MS2 predicts that MoSi2-type PdTi2 (I4/mmm) has a DOS within ~0.2 eV of E_F of 0.616 states/eV per atom and an average electron speed at the Fermi level of 4.343 10⁵ m/s.
GGA-PBE gives monoclinic CuF2 (P21/c) (remark: not the ground state; doubtful) a DOS within ~0.2 eV of E_F of 0.256 states/eV per atom and a spin polarisation in the vicinity of the Fermi level of -53.97 %.
PET-OMat-S (machine-learned potential) predicts that Ta2NbWO8 (C2/m) (+1.2% biaxial strain in the (001) plane) (remark: doubtful: it relaxed to a cell whose proportions differ from the given one's by over 8%) has a strain energy of 1.781 meV per atom and a mean biaxial stress (tension positive) of 1.878 GPa.
r²SCAN gives Co3Ge2PtSi2 (Pm) (-2% [001] uniaxial strain) a DOS within ~0.2 eV of E_F of 0.415 states/eV per atom, a strain energy of 3.560 meV per atom and a uniaxial normal stress (compression negative) of -4.004 GPa.